At the r2SCAN level, Cu substituting for Si at the coincidence interface of B20 CoSi(001) with O-terminated α-quartz SiO2(0001) (one solute atom per 1.54 nm², matched at 8:7 surface cells, rotated by 0°, SiO2 strained by 2.9% and 1.8%) (remark: not checked against measurements; an idealized interface, with no sites tried inside the SiO2; the partner has distorted; r2SCAN probably overstates its magnetism; the host has moments that may be an artifact; the interface was relaxed in a higher electronic state; the conductor would break within itself first; the fracture surfaces are metastable; the bare oxygen-rich face may have a lower form) shows a substitutional-solute segregation energy to the CoSi fracture surface from bulk CoSi (negative for favorable segregation) of -1.41 eV.